Simulation summary

WMoS2Se2 in P3m1, +2% uniaxial strain along [11-20]
functional: PET-OMAD-S+D3(BJ) (machine-learned potential)
total energy per atom referenced to zero strain: 4.329 meV per atom
longitudinal stress in uniaxial tension (+) or compression (−): 3.986 GPa

Cd3TeS2 in No. 36
functional: LDA
theoretical minimum direct band gap: 0.820 eV

SnHfO4 in No. 65
functional: revPBE
remark: without LO-TO splitting
maximum zone-center phonon frequency (no LO-TO splitting): 724 cm⁻¹

TiFe2Co in Amm2
functional: PBE
largest on-site spin moment: 2.290 Bohr magnetons